Calculated properties

- HfVTe4 (P2/m), sheet, 2 layers: r2SCAN work function 5.15 eV